Calculated properties

## aqueous conversion of [Cr(HPO4)(H2O)5]⁺ (octahedral, quartet, ligand bound by 1 phosphoryl O, protonated at phosphoryl O) to [Cr(HPO4)(H2O)4]⁺ (octahedral, quartet, ligand bound by 2 phosphoryl O, protonated at phosphoryl O), balanced by liquid water; ligand, in any protonation state: phosphate
r²SCAN-D4/SMD//B3LYP-D4 with no outer waters results
remark: not checked against measurements
standard-state Gibbs free energy change (25 °C): 7.2 kJ mol⁻¹

## aqueous conversion of [In(C2H6O7P2)(OH)(H2O)3] (octahedral, singlet, ligand bound by 2 phosphoryl O, protonated at alcohol O and phosphoryl O ×2) to [In(C2H6O7P2)(OH)(H2O)4] (octahedral, singlet, ligand bound by 1 phosphoryl O, protonated at alcohol O and phosphoryl O ×2), balanced by liquid water; ligand, in any protonation state: 1-hydroxyethane-1,1-diphosphonate
ωB97M-V/SMD//B3LYP-D4 with 12 explicit outer waters and a learned potential's vibrations results
remark: not checked against measurements; unsure by about 10 kJ/mol
standard-state Gibbs free energy change (25 °C): 3.0 kJ mol⁻¹